| compound | system | functional | remark | result |
|---|---|---|---|---|
| Cu substituting for Al at the coincidence interface of Al-terminated θ-CuAl2(001) with O-terminated α-quartz SiO2(0001) | substituting for Al 3.5 Å from the interface plane, one antisite atom per 1.08 nm², matched at 3:5 surface cells, rotated by 15°, SiO2 strained by 3.5% and -0.4% | DFT-r2SCAN | not checked against measurements; an idealized interface, with no sites tried inside the SiO2; the partner has distorted; a lower structure may exist | segregation energy relative to a substitutional site in bulk CuAl2 (negative = favorable segregation) -0.20 eV |
| anatase TiO2 with 2 B for Ti and 1 O vacancy in 16 formula units | lowest arrangement found, stress-free | HSE06 on r2SCAN+rVV10 geometries | the same calculation in r2SCAN+rVV10 missed its lab check; these methods wrongly put other TiO2 phases below rutile | energy difference ΔE relative to the rutile structure -56.0 meV per formula unit |
| gas-phase reaction ZnHMe → Zn + CH4 | - | PBE0-D3(BJ) | not checked against measurements | reaction enthalpy change, ΔH_rxn (298 K) -34.3 kJ/mol; entropy of reaction at 298 K and 1 bar 94 J/(mol K) |
| gaseous MoCl4(NMe2)⁺ | singlet, cation of: tetrachloro(dimethylamido)molybdenum | ωB97M-V//ωB97X-D3(BJ) | - | singlet–triplet splitting ΔEST (triplet minus singlet, no ZPE) 0.24 eV |